Calculated properties

crystal, symmetry, functional, C24 [GPa], C25 [GPa], C26 [GPa], C34 [GPa], C35 [GPa], C36 [GPa]
C13H14BN3O, "P1, triclinic", r²SCAN+rVV10, 1.2, -0.6, -1.7, -0.9, -4.2, -0.5